First-principles data

MoNi2Si3 (space group R3m)
functional: PBEsol
formation enthalpy: -0.31 eV per atom

V5W4Ru (space group P4/mmm), (101) facet, 8.9 Å thick layer
functional: HSE06
remark: doubtful: it includes the strain energy of another functional's geometry
surface energy per unit area: 3.72 J/m^2

MnBiO4 (space group Cmmm), substitutional magnesium on the manganese site (Mg_Mn), site fraction 1/4
functional: PBEsol
electronic density of states near the Fermi level (within about 0.4 eV): 0.200 states/eV per atom
spin polarization near the Fermi level: 5.46 %
total magnetic moment per cell: 8.867 Bohr magnetons
maximum spin magnetic moment on a single atom: 2.648 Bohr magnetons

Ba2Ag3In6 (space group P31m), neutral antisite indium on the barium sublattice (In_Ba), supercell of 33 atoms
functional: r2SCAN
average nearest-neighbor outward relaxation at the defect site: -0.025 Å
maximum host-atom displacement Δr_max: 0.192 Å

Sc6PdSi2 (space group P31m), substitutional germanium on the silicon site (Ge_Si), site fraction 1/6
functional: r²SCAN+SOC
remark: doubtful: the cells may differ in a second way, such as a distortion that only some of them made, so their differences needn't come from the stated change
electronic density of states near the Fermi level (within about 0.4 eV): 1.097 states/eV per atom

ordered Mg0.25Cd0.5Zn0.25Te0.25S0.75 (space group Cm)
functional: HSE03
remark: doubtful: it includes the strain energy of another functional's geometry
enthalpy of mixing ΔH_mix from the P-42m end members MgCd2ZnTe4 and MgCd2ZnS4: 39.77 meV atom⁻¹

MgYSn2 (space group I-42m)
functional: r²SCAN+rVV10
electronic density of states near the Fermi level (within about 0.4 eV): 0.246 states/eV per atom

Zr3O, (11-20) surface slab, thickness ~11 Å, Ti replacing the outermost Zr atoms
functional: HSE06
remark: doubtful
WF: 2.99 eV

Hf3Al2 (space group P4_2/mnm), (100) facet, 11.2 Å thick layer
functional: HSE06
theoretical band-gap energy: 0.00 eV

ordered Ga0.2Al0.8As0.2Sb0.8 (space group Imm2)
functional: PBEsol
volume per atom: 27.8 Å3/atom

Cu4Sn3Bi (space group Pmm2)
functional: N12
electronic density of states near the Fermi level (within about 0.4 eV): 0.358 states/eV per atom

V2CS (space group R-3m), neutral missing sulfur atom (Va_S), supercell of 28 atoms
functional: r2SCAN
average nearest-neighbor outward relaxation at the defect site: 0.011 Å
maximum host-atom displacement Δr_max: 0.067 Å

RbAg3Te2 (space group C2/m), (110) surface, 13.0 Å film
functional: HISS+SOC
theoretical lowest direct bandgap: 1.602 eV

β-CeZnPO, substitutional nitrogen on the oxygen site (N_O), site fraction 1/8
functional: PBEsol
electronic density of states near the Fermi level (within about 0.4 eV): 1.574 states/eV per atom
spin polarization near the Fermi level: 68.08 %
total magnetic moment per cell: 6.997 Bohr magnetons
maximum spin magnetic moment on a single atom: 0.712 Bohr magnetons

Co5Ni2Al5 (space group C2)
functional: PBEsol
electronic density of states near the Fermi level (within about 0.4 eV): 0.944 states/eV per atom
spin polarization near the Fermi level: -36.52 %
maximum spin magnetic moment on a single atom: 1.364 Bohr magnetons

Cs2TcBr6 (space group Fm-3m), (111) surface, 12.1 Å film
functional: mBEEF
surface energy per unit area: 0.10 J/m^2